First-principles data

r2SCAN run on tetragonal ordered Mg0.5Cd0.25Zn0.25Te (P-4m2, No. 115), +2% equibiaxial strain in (110) finished: static dielectric constant = 9.1
PBEsol run on orthorhombic Pb3O4 (Pbam, No. 55) finished: static dielectric constant = 26.7; vs expt.: Pb3O4 (P42/mbc): static permittivity 17.8 (at 400 MHz)
PBEsol run on CaAl2B2O7 (R32) finished: static dielectric constant = 5.4
r2SCAN run on tetragonal SnCaBeSiP4 (I-4, No. 82) finished: static dielectric constant = 12.4
PBEsol run on orthorhombic ordered ZnS0.6Se0.2Te0.2 (Imm2, No. 44) (remark: doubtful) finished: static dielectric constant = 10.1
PBEsol run on rhombohedral Ag3K3Sb2 (R-3m, No. 166) (remark: doubtful) finished: static dielectric constant = 14.4
r2SCAN run on Bi2GeO5 (Cmc21) finished: static dielectric constant = 32.6
r2SCAN run on monoclinic ordered BaMg0.5Cd0.5ZnSe3 (C2/m, No. 12), +1.6% (010) biaxial strain, out-of-plane dimension fixed finished: static dielectric constant = 16.3
PBEsol run on monoclinic Ca3Sr3GeO8 (C2/m, No. 12), +3% (001) biaxial strain, out-of-plane dimension fixed finished: static dielectric constant = 23.8
r2SCAN+D3(BJ)-ATM run on LiVS3 (Cm) finished: static dielectric constant = 8.8
PBEsol run on monoclinic Ag2CuC3N3SeS2 (Cm, No. 8) finished: static dielectric constant = 5.9
r2SCAN run on cubic CdS (F-43m, No. 216) finished: static dielectric constant = 9.1; vs expt.: CdS (wurtzite, P63mc): static permittivity 8.7 (298 K, clamped)
PBEsol run on monoclinic Cs2HOCl (P2_1/m, No. 11) finished: static dielectric constant = 8.2
r2SCAN+D3(BJ)-ATM run on tetragonal NaLaOTe (P4/nmm, No. 129) finished: static dielectric constant = 16.0
PBEsol run on hexagonal Al2CuAuO4 (P-6m2, No. 187) finished: static dielectric constant = 11.4
PBEsol run on monoclinic Zn4AsPN6 (Cm, No. 8) finished: static dielectric constant = 11.1
PBEsol run on TiO2(B) (C2/m), +0.75% shear strain between [001] and [010] finished: static dielectric constant = 31.7; vs expt.: unstrained TiO2 (phase not stated): static permittivity 90 (ceramic, at 1 MHz)
PBEsol run on tetragonal Ga2SiTe (I-42d, No. 122), -2% uniaxial strain parallel to [001] (remark: doubtful) finished: static dielectric constant = 16.8
PBEsol run on tetragonal Ca2SeH2 (I4/mmm, No. 139) finished: static dielectric constant = 14.3
PBEsol run on rhombohedral ordered Sc0.25Ga0.5Al0.25N (R-3m, No. 166) finished: static dielectric constant = 41.8
GAM run on RbICl2 (P63/mmc) finished: static dielectric constant = 5.9
r2SCAN run on monoclinic ordered Mg0.5Cd0.5Te (Cm, No. 8) finished: static dielectric constant = 8.8
PBEsol run on monoclinic Zn3Mg3S2Te3Se (Cm, No. 8), -2% uniaxial strain parallel to [010] finished: static dielectric constant = 9.3
PBEsol run on monoclinic TaMg2N3 (C2/c, No. 15) finished: static dielectric constant = 22.4